According to PET-MAD-S 1.6 (machine-learned potential), Ta4WMo [P4/mmm] has a lowest optical phonon at the zone centre (negative if imaginary) of 69.23 cm⁻¹. According to PBEsol+DMFT, a vanadium-on-Al substitution in chalcopyrite AlAgTe2 (on 1 of 8 sublattice sites) has a largest lasting moment of a d shell in the paramagnet of 2.281 μB and a largest instantaneous moment of a d shell of 2.582 μB. At the WC level, neutral Se on the Te site in SnPb2Se2Te [P3m1, no. 156] (24-atom supercell) shows a calculated widest gap near the Fermi level of 0.268 eV and a calculated gap between filled and empty levels of 0.268 eV. At the HSE06 level, a Ca-on-Sr substitution (site 2 of 2) in AuSr8As5 [I-4, no. 82] (on 1 of 16 sublattice sites) shows a calculated widest gap near the Fermi level of 1.513 eV and a calculated gap between filled and empty levels of 1.513 eV. At the r2SCAN level, a neutral vacant Zn site (14-fold site) in Zn3Cu2Ta [P4/mmm, no. 123] (24-atom supercell) shows a density of states within about 0.4 eV of the Fermi level of 0.364 states/eV per atom. According to rigid-ion Morse (force field), ZrSr3Ba3O8 [C2/m, no. 12] has a bulk modulus of 62 GPa. At the PBEsol level, NbK3O2Se2 [Fmm2, no. 42] shows an electron effective mass of 1.06 m_e. According to r²SCAN+D3(BJ)-ATM, ordered Sr0.75Ca0.25S(110) surface [P4/mmm, no. 123] (film 11.8 angstroms in thickness) has an ionization potential of 4.78 eV. According to HSE06, a Ni-on-Li substitution in CuLi2O2 [C2/m, no. 12] (on 1 of 12 sublattice sites) (remark: doubtful) has a calculated widest gap near the Fermi level of 1.321 eV. According to PBEsol, a Sb-on-Sn substitution (10-fold site) in Sn2In6Au7 [R3, no. 146] (on 1 of 4 sublattice sites) has a density of states within about 0.4 eV of the Fermi level of 0.363 states/eV per atom. At the HSE06 level, ordered PbSe0.8Te0.2(100) surface [I4/mmm, no. 139] (film 8.7 angstroms in thickness) shows a surface energy of 0.22 J/m2. At the PBEsol level, a (10-10) film of Pt (about 10 Å thick, with Ir for the outermost Pt) shows a work function of 5.72 eV.